Calculated properties

[ωB97M-V//ωB97X-D3(BJ)] gas-phase silyl group transfer between SiH3N(CH3)2 and Si2H6 producing CH3N(CH3)SiH2SiH3 and SiH4: quantum tunnelling correction factor at 100 °C from the Eckart model for the highest transition state = 1.1, quantum tunnelling correction factor at 200 °C from the Eckart model for the highest transition state = 1, quantum tunnelling correction factor at 300 °C from the Eckart model for the highest transition state = 1, quantum tunnelling correction factor at 400 °C from the Eckart model for the highest transition state = 1
[HSE06 on r2SCAN geometries] a-InGaZnO4 at a low density of 5.53 g/cm³, Ga atom (bonded to 5 O; 2.78 Å from the defect) at interstitial H (charge -1; as a hydroxyl; nearest metals Ga at 2.2 Å, Zn at 2.4 Å, In at 2.7 Å, Ga at 2.8 Å and Zn at 2.9 Å) (remark: such values missed their lab check; a learned potential made the glass; metals trap two of the electrons, and in HSE06 such forms are almost never as stable as charge +1; includes a lasting rearrangement of the glass): ⁷¹Ga QCC (C_Q) = -6.8 MHz
[GGA-PBEsol] Y-doped polar orthorhombic ZrO2 (Pca2₁) with Y on 12.5% of cation sites and charge-compensating vacancies on 3.12% of O sites, (001) film with εxx = εyy = +2% in the film plane, one quasirandom Zr28Y4O62 supercell, monodomain, index 1 for the long axis, index 3 for the polarization direction relative to fluorite (remark: not checked against measurements; a more distorted form of the stress-free polar phase is lower): e33 = -1.66 C m⁻², e31 = -1.76 C m⁻², e32 = -1.45 C m⁻², e15 = -0.28 C m⁻², e24 = 0.59 C m⁻²
[optB88-vdW//rev-vdW-DF2] MoCl on a tetragonal MoSi2(110) surface terminated by both Mo and Si atoms (remark: the same calculation in rev-vdW-DF2 missed its lab check): ΔEf (vs. Mo(s), HCl(g), H2(g)) = -0.40 eV
[r2SCAN molecular dynamics] Si0.5Ge0.5(100), with OH on each dimer's Si and H on its Ge, on alternate sides of the row, recoil ejection of H from the surface, kick along the outward normal to the H atom, which has 1 H-O bond to the surface and is outermost, 1.22 nm² cell at 0 K (remark: not checked against measurements): minimum recoil kinetic energy needed to escape the surface = 5.10 eV, threshold recoil energy / frozen-atom removal energy = 1.15
[scalar-relativistic ωB97M-V] isolated neutral Cl–Rb atom pair, lowest-energy state found, with respect to the isolated atoms (remark: not checked against measurements): interatomic potential at 0.5 Å = 1222.8 eV, interatomic potential at 0.6 Å = 695.5 eV, interatomic potential at 0.7 Å = 434.6 eV, interatomic potential at 0.8 Å = 286.6 eV, interatomic potential at 0.9 Å = 192.9 eV, interatomic potential at 1 Å = 129.8 eV
[HSE] monoclinic HfO2 [P21/c, monoclinic], La on the Hf site, charge 0, spin 1/2, about C1 symmetry, nucleus: Hf with 7 O at 2.00 to 2.30 Å, 2.1 Å from the atom with the most spin: Voronoi spin population of the atom = -0.013 electrons, PAW-sphere s spin population of the atom = -0.001 electrons, d-projected spin magnetization within the atom's PAW sphere = -0.013 electrons
[HSE06-D3(BJ) on r2SCAN+rVV10 geometries] 5-layer stack of GaSe in AbbA CaaC AbbA CaaC AbbA stacking, site letters run upward through the stack, cations lowercase and anions uppercase (remark: not checked against measurements): ΔV (top vacuum − bottom vacuum) = 0.0 mV, perpendicular 2D polarization P⊥ (positive from bottom to top) = 0.000 pC/m